| Compound | Space group | Functional | Result |
|---|---|---|---|
| Ra2AcOsO6 | Fm-3m, #225 | DFT (r2SCAN) | number of electrons in occupied 6d states per Ac atom 1.4; occupied Ac 6d band center relative to the valence band maximum -4.11 eV; number of electrons in occupied 5f states per Ac atom 0.6; occupied Ac 5f band center relative to the valence band maximum -3.27 eV; number of electrons in occupied 5d states per Os atom 5.2; occupied Os 5d band center relative to the valence band maximum -4.31 eV |
| Ti2ICl5 | Amm2 | r²SCAN+U+rVV10 | number of electrons in occupied 3d states per Ti atom 2.5; occupied Ti 3d band center relative to the valence band maximum -2.70 eV; number of electrons in occupied 5p states per I atom 5.2; occupied I 5p band center relative to the valence band maximum -1.80 eV; number of electrons in occupied 3p states per Cl atom 5.4; occupied Cl 3p band center relative to the valence band maximum -3.46 eV |
| Ca3Y3MnS8 | R-3m | DFT (r2SCAN) | number of electrons in occupied 4d states per Y atom 1.9; number of electrons in occupied 3d states per Mn atom 5.3; DOS-weighted average of E − E_F over occupied Mn 3d states -3.89 eV; number of electrons in occupied 3p states per S atom 5.0; DOS-weighted average of E − E_F over occupied S 3p states -4.32 eV |
| SrNi5P3 | Cmcm, #63 | DFT (r2SCAN) | number of electrons in occupied 3d states per Ni atom 8.9; DOS-weighted average of E − E_F over occupied Ni 3d states -2.45 eV; number of electrons in occupied 3p states per P atom 4.0; DOS-weighted average of E − E_F over occupied P 3p states -5.01 eV |
| FeZn2Ga | I4/mmm | DFT (r2SCAN) | number of electrons in occupied 4p states per Ga atom 3.0; DOS-weighted average of E − E_F over occupied Ga 4p states -4.24 eV |
| Ni3Ge4 | C2/m, #12 | DFT (r2SCAN) | number of electrons in occupied 3d states per Ni atom 8.9; DOS-weighted average of E − E_F over occupied Ni 3d states -2.42 eV; number of electrons in occupied 4s states per Ge atom 1.5; DOS-weighted average of E − E_F over occupied Ge 4s states -8.81 eV; number of electrons in occupied 4p states per Ge atom 2.8; DOS-weighted average of E − E_F over occupied Ge 4p states -4.01 eV |
| NbIrZn2 | F-43m | DFT (r2SCAN) | number of electrons in occupied 4d states per Nb atom 4.8; occupied Nb 4d band center relative to the valence band maximum -2.67 eV; number of electrons in occupied 5d states per Ir atom 8.1; occupied Ir 5d band center relative to the valence band maximum -3.15 eV; number of electrons in occupied 3d states per Zn atom 10; occupied Zn 3d band center relative to the valence band maximum -7.53 eV |
| Cs3As5O9 | P31m, #157 | DFT (r2SCAN) | number of electrons in occupied 5p states per Cs atom 6.0; occupied Cs 5p band center relative to the valence band maximum -6.94 eV; number of electrons in occupied 4s states per As atom 1.3; occupied As 4s band center relative to the valence band maximum -6.96 eV; number of electrons in occupied 4p states per As atom 1.8; occupied As 4p band center relative to the valence band maximum -3.64 eV |
| C16H12O2S | P-1 | r²SCAN+rVV10 | number of electrons in occupied 3p states per S atom 1.6; occupied S 3p band center relative to the valence band maximum -7.15 eV |
| Ca4ZrTi3Si4O20 | P-1, #2 | DFT (r2SCAN) | number of electrons in occupied 2p states per O atom 5.1; occupied O 2p band center relative to the valence band maximum -2.21 eV |
| Sr2LaZn3 | Cmmm | DFT (r2SCAN) | number of electrons in occupied 5d states per La atom 3.1; DOS-weighted average of E − E_F over occupied La 5d states -1.56 eV; number of electrons in occupied 4f states per La atom 0.2; DOS-weighted average of E − E_F over occupied La 4f states -0.79 eV; number of electrons in occupied 3d states per Zn atom 10; DOS-weighted average of E − E_F over occupied Zn 3d states -7.21 eV |
| Cr5Al | Cmmm | DFT (r2SCAN) | number of electrons in occupied 3d states per Cr atom 5.1; occupied Cr 3d band center relative to the valence band maximum -2.45 eV; number of electrons in occupied 3p states per Al atom 2.5; occupied Al 3p band center relative to the valence band maximum -3.42 eV |
| Gd6WO12 | R-3, #148 | DFT (r2SCAN) | number of electrons in occupied 2p states per O atom 4.9; occupied O 2p band center relative to the valence band maximum -1.98 eV |
| La4Cu2In5 | P2/m, #10 | DFT (r2SCAN) | number of electrons in occupied 5s states per In atom 1.2; DOS-weighted average of E − E_F over occupied In 5s states -5.31 eV; number of electrons in occupied 5p states per In atom 2.0; DOS-weighted average of E − E_F over occupied In 5p states -1.92 eV |
| La5Au2Zn | I4/mcm | DFT (r2SCAN) | number of electrons in occupied 5d states per La atom 2.4; DOS-weighted average of E − E_F over occupied La 5d states -1.46 eV; number of electrons in occupied 4f states per La atom 0.1; DOS-weighted average of E − E_F over occupied La 4f states -1.32 eV; number of electrons in occupied 5d states per Au atom 9.5; DOS-weighted average of E − E_F over occupied Au 5d states -5.00 eV |
| La3ZnN | Pnma | r²SCAN+rVV10 | number of electrons in occupied 5d states per La atom 2.1; DOS-weighted average of E − E_F over occupied La 5d states -1.62 eV; number of electrons in occupied 4f states per La atom 0.2; DOS-weighted average of E − E_F over occupied La 4f states -1.89 eV; number of electrons in occupied 3d states per Zn atom 9.9; DOS-weighted average of E − E_F over occupied Zn 3d states -6.98 eV |
| Pb2AcPaS6 | R3, #146 | r²SCAN+rVV10 | number of electrons in occupied 6d states per Pa atom 2.7; number of electrons in occupied 5f states per Pa atom 1.7; occupied Pa 5f band center relative to the valence band maximum -1.23 eV; number of electrons in occupied 3p states per S atom 4.6; occupied S 3p band center relative to the valence band maximum -1.79 eV |
| Ho3Pt4 | R-3, #148 | DFT (r2SCAN) | number of electrons in occupied 5d states per Ho atom 2.0; DOS-weighted average of E − E_F over occupied Ho 5d states -3.28 eV; number of electrons in occupied 5d states per Pt atom 9.0; DOS-weighted average of E − E_F over occupied Pt 5d states -3.34 eV |
| YAl11 | I41/amd, #141 | DFT (r2SCAN) | number of electrons in occupied 4d states per Y atom 2.0; DOS-weighted average of E − E_F over occupied Y 4d states -2.32 eV; number of electrons in occupied 3p states per Al atom 2.1; DOS-weighted average of E − E_F over occupied Al 3p states -4.27 eV |
| LuBiO3 | Pnma, #62 | DFT (r2SCAN) | number of electrons in occupied 6p states per Bi atom 1.3; occupied Bi 6p band center relative to the valence band maximum -3.75 eV; number of electrons in occupied 2p states per O atom 5.0; occupied O 2p band center relative to the valence band maximum -2.56 eV |
| La2Pd6AlB | R-3m, #166 | DFT (r2SCAN) | number of electrons in occupied 5d states per La atom 1.9; DOS-weighted average of E − E_F over occupied La 5d states -2.91 eV; number of electrons in occupied 4f states per La atom 0.2; DOS-weighted average of E − E_F over occupied La 4f states -2.65 eV; number of electrons in occupied 4d states per Pd atom 9.2; DOS-weighted average of E − E_F over occupied Pd 4d states -3.57 eV |
| Zr6ZnGa | Pm-3, #200 | DFT (r2SCAN) | number of electrons in occupied 4d states per Zr atom 3.2; DOS-weighted average of E − E_F over occupied Zr 4d states -1.45 eV; number of electrons in occupied 3d states per Zn atom 9.9; DOS-weighted average of E − E_F over occupied Zn 3d states -7.01 eV; number of electrons in occupied 4s states per Ga atom 1.2; DOS-weighted average of E − E_F over occupied Ga 4s states -6.81 eV |
| La3AuSiSe7 | P63, #173 | r²SCAN+rVV10 | number of electrons in occupied 4p states per Se atom 4.6; occupied Se 4p band center relative to the valence band maximum -2.31 eV |
| La2Mg4RuAg | Amm2 | DFT (r2SCAN) | number of electrons in occupied 4d states per Ag atom 9.8; DOS-weighted average of E − E_F over occupied Ag 4d states -5.49 eV |